Simulation summary

With r2SCAN, we obtain for Be substituting for Al at the Al core of a 30° Shockley partial in cubic aluminum antimonide (AlSb) (F-43m, no. 216) (Burgers vector 1/6⟨112⟩, line along ⟨110⟩, glide plane (111), core structure: glide set, with its core atoms paired along the line, one defect per 17.5 Å of line) a dNN(Be) at the dislocation core, q = -1 of 2.45 Å, a q_Löwdin(Be) at the dislocation core, defect charge q = -1 of 1.31 e, a distance of the lowest-energy site from the dislocation core centre, charge state -1 of 4.1 Å and a ΔV/V (Voronoi) of its most favorable site in the clean core (q = -1) of -1.5 %.
Calculations on a substitutional vanadium impurity at the Hf site in tetragonal hafnium oxide (HfO2) (P42/nmc, no. 137) (in the growth that favours it most, with chemical potentials relative to the elements of -3.78 eV for V and -7.12 eV for Hf) with r²SCAN with HSE06 band edges (remark: not checked against measurements) yield a defect formation energy at the valence band maximum (q = +1) of -2.08 eV, a defect formation energy at the valence band maximum (q = 0) of 0.78 eV, a defect formation energy at the valence band maximum (q = -1) of 3.78 eV, a defect formation energy at the valence band maximum (q = -2) of 8.50 eV and an energy of defect formation with the Fermi level at the gap centre of 0.60 eV.